Simulation summary

With r²SCAN, we obtain for a S_C center (site 3 of 3) in Ti4TaAl2C3 (No. 160) (1 in 12) a lattice constant a of 3.094 Å, a unit-cell edge length c of 48.60 Å, a ⟨d⟩ from the doped site to its 6 NNs of 2.271 Å and a volume change per atom of 1.438 %.
Calculations on the (100) surface of MoCo3 (Pmmn) (4.0 Å film) with r2SCAN+rVV10 (remark: doubtful) yield a density of electronic states g(E) within roughly 0.2 eV on either side of the Fermi level of 0.923 states/eV per atom, a spin polarization near E_F of -10.19 % and a maximum atom-resolved spin moment of 1.435 Bohr magnetons.
With PBEsol, we obtain for the (001) surface plane of Ba2Se3 (No. 2) (6.5 Å film) a VBM depth below vacuum of 3.90 eV.
Calculations on the (010) surface plane of ordered Ge0.75Si0.25C (No. 8) (16.3 Å film) with r²SCAN (remark: doubtful: it includes the strain energy of another functional's geometry) yield an E_surf of 0.93 J/m^2.
With HISS, we obtain for a 2D sheet of SiP2 (silicon diphosphide) a calculated width of the largest electronic gap close to E_F of 2.646 eV and a calculated HOMO-LUMO gap of 2.646 eV.
With r²SCAN, we obtain for Pd substituting for Rh (site 1 of 2) in RhAl2 (P-62m) (16.7% Pd) a density of electronic states g(E) within roughly 0.4 eV on either side of the Fermi level of 0.265 states/eV per atom.
With PBEsol+D3(BJ), we obtain for a 2D sheet of 2H-tin disulfide (No. 164) (1 layer) an EA of 5.23 eV. Experimentally, SnS2 (P-3m1) has an electron affinity of 4.2 eV.
With r²SCAN, we obtain for a Mg_Si× center (9-fold site) in MgScPt4Si2 (No. 38) (24-atom cell) a density of electronic states g(E) within roughly 0.4 eV on either side of the Fermi level of 0.312 states/eV per atom.
Calculations on a V_Br× center in Sr2TeBr2 (No. 164) (30-atom cell) with r2SCAN+D4 yield a cell spin magnetic moment of 1 Bohr magnetons and a maximum atom-resolved spin moment of 0.038 Bohr magnetons.
Calculations on LaPd4Hg (No. 216) with r²SCAN yield a density of electronic states g(E) within roughly 0.4 eV on either side of the Fermi level of 0.395 states/eV per atom.
Calculations on a neutral S-on-Se antisite (site 2 of 3) in TaW3S2Se6 (P-6m2) (48-atom cell) with rVV10 yield a density of electronic states g(E) within roughly 0.4 eV on either side of the Fermi level of 0.190 states/eV per atom.
Calculations on an Ag_In center (site 1 of 4) in CaY2In9 (No. 123) (1 in 18) with r²SCAN yield a density of electronic states g(E) within roughly 0.4 eV on either side of the Fermi level of 0.395 states/eV per atom.